[r²SCAN, harmonic] La2Rh6P (Fm-3m): lowest optical phonon at Γ (negative if imaginary) by r2SCAN = 85 cm⁻¹, highest phonon at Γ without the LO shift by r2SCAN = 381 cm⁻¹, lowest phonon among the waves that double the cell (negative if imaginary) by r2SCAN = 57 cm⁻¹, most imaginary phonon (negative, or 0 if there is none) by r2SCAN = 0 cm⁻¹, top of the phonon spectrum by r2SCAN = 388 cm⁻¹, mean phonon frequency by r2SCAN = 152 cm⁻¹
[r²SCAN+rVV10] Rb2NaYI6 (Fm-3m): net magnetic moment = 0.00 μB per atom